Calculated properties

According to LDA on r2SCAN+rVV10 geometries, a freestanding (111)-oriented HfO2 thin film 10 cation layers thick, cut from the ferroelectric orthorhombic Pca2_1 phase (polar along c, both faces bare) (remark: not checked against measurements; includes the effect of the field from its faces' net charge) has a surface excess energy per unit area relative to the parent crystal, averaged over both sides of 1.863 J m⁻² and a relative energy ΔE referenced to monoclinic P21/c bulk of 309.8 meV per cation. According to r2SCAN+rVV10, the 6-cation-layer free-standing (0001) slab of hexagonal wurtzite ZnO (P63mc) (2×2 surface unit cell, area 36 Å², 1 Cl⁻ added to the positively charged face and an equal number of H⁺ to the negatively charged face) (remark: not checked against measurements; unsure, as the film's gap is nearly or fully closed in r2SCAN+rVV10; includes the effect of the field from its faces' net charge) has a slab energy in excess of the bulk crystal and free HCl at 0 K, divided by the total area of both surfaces of 0.957 J m⁻² and a ΔE vs. bulk WZ (P63mc) + free HCl at 0 K of 180.1 meV per cation. At the PBEsol on r2SCAN+rVV10 geometries level, the 6-cation-layer free-standing (0001) slab of hexagonal wurtzite GaN (P63mc) (2×2 lateral cell of 35 Å², positive face decorated with OH⁻ and negative face with H⁺, 1 per face per cell) (remark: not checked against measurements; unsure, as the film's gap is nearly or fully closed in r2SCAN+rVV10; without spin, though a triplet is lower in r2SCAN+rVV10; includes the effect of the field from its faces' net charge; it may have no barrier to the lower form; only metastable) shows a slab energy in excess of the bulk crystal and free H2O at 0 K, divided by the total area of both surfaces of 2.038 J m⁻², a ΔE vs. bulk WZ (P63mc) + free H2O at 0 K of 372.3 meV per cation and a reaction energy relative to the bare film per pair of charges added to the surfaces, with uptake of H2O (negative if favorable) of -4.591 eV. At the HSE06 on r2SCAN+rVV10 geometries level, a free-standing (0001) film of 4 cation layers cut from hexagonal (P-3m1) La2O3 (2×2, each face 1 × (O → 2 Cl) per 53 Å² cell, cell for indices 3.9 × 3.9 × 6.1 Å) (remark: not checked against measurements; the film left that phase as it relaxed, and what it became depends on the search) shows a surface excess energy per unit area, averaged over the top and bottom surfaces and referenced to the crystal and free HCl and H2O at 0 K of -0.073 J m⁻², an energy relative to the bulk hexagonal (P-3m1) phase and free HCl and H2O at 0 K of -30.3 meV per cation, a surface reaction energy for HCl on the bare film, per O swapped for 2 Cl with H2O eliminated (negative if downhill) of -2.659 eV and an unsigned vacuum potential jump ΔV_vac between opposite faces of 0.00 eV. At the one-shot HSE06 on r2SCAN+rVV10 orbitals and geometries level, a slab model of the tetragonal Hf0.5Zr0.5O2 (001) surface (P42/nmc, free-standing, 4 cation layers) (indexing cell 3.6 × 3.6 × 5.2 Å, Hf–Zr alternating-plane order, in-plane strain relaxed, as-cut areas, bare faces) (remark: not checked against measurements; the film left that phase as it relaxed, and what it became depends on the search) shows a surface excess energy per unit area relative to the parent crystal, averaged over both sides of 0.660 J m⁻² and a relative energy ΔE referenced to monoclinic P21/c bulk of 389.5 meV per cation. According to LDA on r2SCAN+rVV10 geometries, an unsupported 5-cation-layer ZrO2 (111) slab cleaved from the cubic Fm-3m phase (with 1 adsorbed HF per face in a 45 Å² surface unit cell) (remark: not checked against measurements; the film left that phase as it relaxed, and what it became depends on the search) has a slab energy in excess of the bulk crystal and free HF at 0 K, divided by the total area of both surfaces of 0.363 J m⁻² and an energy above the monoclinic bulk (space group P21/c), with HF referenced to the free molecule at 0 K of 196.3 meV per cation.